{"formula": "SiC (4H polytype, (0001) surface, each top Si singly H-terminated)", "case": "etch step (*C)3Si• + CH3Cl(g) → (*C)3SiCl + CH3(g) (the dangling bond taking Cl from CH3Cl), 0.98 nm² slab model", "xc": "r2SCAN+rVV10", "remark": "on the hexagonally stacked one of this polytype's two terraces", "length of the new Si-Cl bond in the product [Å]": 2.07}